Simulation summary

## LiSeSbS (Pm)
PBEsol results
remark: without LO-TO splitting
highest-frequency Γ mode without LO–TO splitting: 331 cm⁻¹

## Ir3Zn (P-6m2)
HSE06 results
density of states within about 0.2 eV of the Fermi energy: 0.687 states/eV per atom
mean Fermi speed: 4.991 10⁵ m/s

## Sb$_{3}$AlAs$_{4}$ (P3m1, no. 156), lattice fixed to that of In$_{3}$AlAs$_{4}$
HSE06 results
frequency of the lowest Γ-point optical mode (negative values denote imaginary frequencies): -45.01 cm⁻¹

## lithium lutetium sulfide (LiLuS$_{2}$) (R$\bar{3}$m, no. 166)
PET-OMat-S (machine-learned potential) results
mean atomic volume: 19.5 Å³/atom